First-principles data

lead aluminum zirconium oxide (PbAl2ZrO6) (space group I-42m); MACE-MPA-0 (machine-learned potential); E_form -2.69 eV atom⁻¹
manganese magnesium selenide (MnMgSe2) (space group R3m); DFT (PBEsol) (remark: not the ground state; doubtful: it includes the strain energy of another functional's geometry); E_form -0.70 eV atom⁻¹
MgYAuPb intermetallic (space group F-43m); PET-OMat-S (machine-learned potential); E_form -0.55 eV atom⁻¹
tungsten niobium telluride (WNbTe4) (space group P-6m2); DFT (r2SCAN) (remark: doubtful: it includes the strain energy of another functional's geometry); E_form -0.31 eV atom⁻¹
lithium bismuth niobium oxide (Li2BiNbO6) (space group Amm2); DFT (PBEsol); E_form -1.75 eV atom⁻¹
TeO2 (space group P212121); DFT (PBEsol); E_form -1.11 eV atom⁻¹ [expt.: TeO2 (P41212): formation enthalpy -77.3 kcal/mol (298 K)]
rubidium lutetium phosphide (Rb3Lu2P3) (space group R-3m); DFT (PBEsol); E_form -0.41 eV atom⁻¹
TaSi5C6 (space group P3m1); MACE-MPA-0 (machine-learned potential); E_form -0.16 eV atom⁻¹
potassium manganese zinc fluoride (KMnZn3F9) (space group P-6c2); PBE+U; E_form -2.71 eV atom⁻¹
tantalum tungsten nitride (Ta3W2N5) (space group Amm2); rSCAN (remark: doubtful: it includes the strain energy of another functional's geometry); E_form -0.91 eV atom⁻¹
tantalum boride (Ta2B) (space group P-3m1); DFT (r2SCAN) (remark: doubtful: it includes the strain energy of another functional's geometry); E_form -0.42 eV atom⁻¹
Pt2Cu3Al5 (space group P4/mmm); DFT (LDA) (remark: doubtful: it includes the strain energy of another functional's geometry); E_form -0.48 eV atom⁻¹
LaLuAl2O6 (space group P-3m1); DFT (PBE); E_form -3.18 eV atom⁻¹
tantalum niobium molybdenum phosphide (TaNbMo2P4) (space group P3m1); AM05; E_form -0.90 eV atom⁻¹
Ag4NBr (space group P-43m); DFT (PBEsol); E_form 0.54 eV atom⁻¹
tantalum vanadium germanide (Ta3V7Ge6) (space group P-62m); DFT (PBE); E_form -0.33 eV atom⁻¹